First-principles data

Compound	Space group	Functional	Remark	K<sub>0</sub> [GPa]
Ba2 Co1 O2 Se2 Zn1	No. 156	SevenNet-0 (machine-learned potential)	not the ground state	45